Calculated properties

| compound | space group | system | method | remark | result |
|---|---|---|---|---|---|
| Mg3ZnO4 | R-3m | neutral Zn-on-Mg antisite (site 2 of 2), 32-atom cell, from the pure elements | AM05 | doubtful: it includes the strain energy of another functional's geometry | E_form 2.6 eV |
| Zn₄S₃O | No. 215 | - | SevenNet-0 (machine-learned potential) | - | G_Hill 29.28 GPa; E_Hill 77.11 GPa; ZnO–ZnS mixing energy (F4̄3m endmembers as reference) 82.02 meV/atom; Poisson's ratio (Voigt–Reuss–Hill average) 0.317; longitudinal sound speed in the polycrystalline material 5.035 km s⁻¹; speed of sound (shear waves, polycrystal) 2.607 km s⁻¹ |
| Si₃C | No. 31 | - | DFT-PBEsol | - | cell volume per atom 15 Å³ per atom |
| GaB₂As₃ | No. 156 | Hᵢ⁰ center, 24-atom supercell, referenced to the pure elements | PET-OMat-S (machine-learned potential) | - | E_form 1.3 eV |